compound & system & functional & remark & result \\
\hline
clean (-111)-oriented monoclinic HfO2 surface & Xe atom (bonded to Hf of the surface) of reacted XeF2 (split into Xe (on Hf) and 2 × F (on Hf)), surface coverage 0.76 nm⁻² & PBEsol ΔSCF on r2SCAN+rVV10 geometries & its lab check passed, but had no case like this; other products may be lower & E_B(Xe 3d5/2) (adsorbate-free surface E_vac = 0, calibrated to one experimental line) 675.76 eV \\
Si(111), with one H on each top Si atom & Xe atom (no bond to the surface) of reacted XeF2 (split into Xe (with no bond to the surface), F (on Si) and HF (with H from the slab, with no bond to the surface)), coverage 0.87 per nm² & HSE06 ΔSCF on r2SCAN+rVV10 geometries & its lab check passed, but had no case like this; other products may be lower & E_B(Xe 3d5/2) (adsorbate-free surface E_vac = 0, calibrated to one experimental line) 675.13 eV \\
clean (-111)-oriented monoclinic ZrO2 surface & Xe atom (bonded to Zr of the surface) of reacted XeF2 (split into Xe (on Zr) and 2 × F (on Zr)), surface coverage 0.75 nm⁻² & r2SCAN ΔSCF on r2SCAN+rVV10 geometries & its lab check passed, but had no case like this; other products may be lower & E_B(Xe 3d5/2) (adsorbate-free surface E_vac = 0, calibrated to one experimental line) 675.72 eV \\
TaN(100) (cubic, clean, distorted) & Xe atom (bonded to Ta of the surface) of reacted XeF2 (split into Xe (on Ta) and 2 × F (on Ta)), surface coverage 0.65 nm⁻² & r2SCAN ΔSCF on r2SCAN+rVV10 geometries & its lab check passed, but had no case like this; the thin slab distorts; the surface is metastable, as it has a lower form; the slab is probably too thin, so it may be 0.4 eV off; other products may be lower & Xe 3d5/2 core-level binding energy (CLBE, Fermi-level reference, aligned to one measured peak) 671.44 eV \\
AlN(0001), with NH2 on three in four of the top Al atoms and NH3 on the rest & Xe atom (no bond to the surface) of reacted XeF2 (split into Xe (with no bond to the surface), F (with no bond to the surface) and F (on Al)), coverage 1.00 per nm² & PBEsol ΔSCF on r2SCAN+rVV10 geometries & its lab check passed, but had no case like this; the slab has an unscreened polarization field; the slab's own field lowers the top's lines by roughly 0.55 eV against the substrate's; other products may be lower & E_B(Xe 3d5/2) (adsorbate-free surface E_vac = 0, calibrated to one experimental line) 674.65 eV \\
bare W(110) & Xe atom (bonded to W of the surface) of reacted XeF2 (split into Xe (on W) and 2 × F (on W)), coverage 0.88 per nm² & r2SCAN ΔSCF on r2SCAN+rVV10 geometries & its lab check passed, but had no case like this; other products may be lower & Xe 3d5/2 core-level binding energy (CLBE, Fermi-level reference, aligned to one measured peak) 670.20 eV \\
amorphous Al2O3 surface at a coverage of 7.2 OH per nm² & Xe atom (no bond to the surface) of reacted XeF2 (split into Xe (with no bond to the surface) and 2 × F (on Al)), surface coverage 0.90 nm⁻² & r2SCAN ΔSCF on r2SCAN+rVV10 geometries & its lab check passed, but had no case like this; one small patch, and a learned potential made the glass; the surface is metastable, as it has a lower form; other products may be lower & E_B(Xe 3d5/2) (adsorbate-free surface E_vac = 0, calibrated to one experimental line) 675.72 eV \\
α-cristobalite SiO2(101) surface with 4.9 Si-CH3 groups per nm² & Xe atom (in FXe; bonded to F, and to C of the surface) of reacted XeF2 (split into CH3FXe (with CH3 from the slab, with no bond to the surface) and F (on Si)), surface coverage 0.61 nm⁻² & r2SCAN ΔSCF on r2SCAN+rVV10 geometries & its lab check passed, but had no case like this; other products may be lower & E_B(Xe 3d5/2) (adsorbate-free surface E_vac = 0, calibrated to one experimental line) 676.76 eV \\
clean surface of InGaZnO4 in the amorphous phase & Xe atom (bonded to Zn of the surface) of reacted XeF2 (split into Xe (on Zn) and 2 × F (on Ga)), surface coverage 0.86 nm⁻² & PBEsol ΔSCF on r2SCAN+rVV10 geometries & its lab check passed, but had no case like this; one small patch, and a learned potential made the glass; other products may be lower & E_B(Xe 3d5/2) (adsorbate-free surface E_vac = 0, calibrated to one experimental line) 676.51 eV \\
a-Si3N4 with 4.3 NH2/nm² and 4.3 NH/nm² & Xe atom (no bond to the surface) of reacted XeF2 (split into Xe (with no bond to the surface) and 2 × F (on Si)), surface coverage 0.86 nm⁻² & PBEsol ΔSCF on r2SCAN+rVV10 geometries & its lab check passed, but had no case like this; one small patch, and a learned potential made the glass; the surface is metastable, as it has a lower form; other products may be lower & E_B(Xe 3d5/2) (adsorbate-free surface E_vac = 0, calibrated to one experimental line) 675.07 eV \\
pristine ruthenium (0001) substrate & Xe atom (bonded to Ru of the surface) of reacted XeF2 (split into Xe (on Ru) and 2 × F (on Ru)), surface coverage 0.99 nm⁻² & RPBE ΔSCF on r2SCAN+rVV10 geometries & its lab check passed, but had no case like this; other products may be lower & Xe 3d5/2 core-level binding energy (CLBE, Fermi-level reference, aligned to one measured peak) 670.14 eV \\